DFT-LDA gives In2ScGaAl4O12 [P1] (remark: doubtful: it includes the strain energy of another functional's geometry) a formation energy referenced to the Cm phases of InGaAl2O6 and InScAl2O6 of 5.504 meV per atom.
DFT (PBEsol) gives the (11-20) surface of Rb2PtC2 [P-3m1] (8.2 Å film) an ionization potential of 2.4 eV.